Simulation summary

| compound | system | method | distance from Li to O (the 2 nearest O) [Å] | stretching force constant between Li and O (the 2 nearest O) [eV/Å²] | distance from Li to O (the 3rd to 4th nearest O) [Å] | stretching force constant between Li and O (the 3rd to 4th nearest O) [eV/Å²] | distance from Li to O (the 5th to 6th nearest O) [Å] | stretching force constant between Li and O (the 5th to 6th nearest O) [eV/Å²] |
|---|---|---|---|---|---|---|---|---|
| c-indium oxide | Li_In, C2-symmetric In site, q = +1, 1 unpaired electron(s) | PBEsol | 2.00 | 1.2 | 2.16 | -0.3 | 2.26 | 0.5 |